zircon-type ZrSiO4, Co interstitial (Co_i) / DD-RSH-CAM (remark: a lower state may be missing; the carriers may be the host's own; a charge may not be stable; this method missed its lab check) / highest stable charge: 4 e
2H-MoTe2 (P63/mmc), F on Te's site / hybrid DFT (HSE06) (remark: this method missed its lab check) / highest stable charge: 1 e / lowest stable charge: 0.00 e
Mg3CdTe4 (P-43m), interstitial Mo, an ordered alloy / r²SCAN+rVV10 with HSE06 band edges (remark: a lower state may be missing; a further charge may be stable) / highest stable charge: 3 e / lowest stable charge: 0.00 e
Al8SbAs7 (F-43m), Ag atom occupying an Al lattice site (AgAl), ordered alloy, 16e site, 4 As neighbours at a mean 2.48 Å / hybrid DFT (HSE06) / highest stable charge: 0.00 e / lowest stable charge: -2 e
MgAl2O4 spinel, Be atom occupying a Mg lattice site (BeMg) / hybrid DFT (HSE06) (remark: a charge may not be stable; the carriers may be the host's own) / highest stable charge: 2 e